When Na3Bi2Cl9 [P321] is calculated with HSE06 hybrid DFT, the calculated band gap is 4.18 eV.
When YPd₂Ga₃ [No. 63] is calculated with r2SCAN meta-GGA, the mean Bader basin volume (Y) is 16.5 Å³, the mean Bader basin volume (Pd) is 20.0 Å³ and the mean Bader basin volume (Ga) is 16.6 Å³.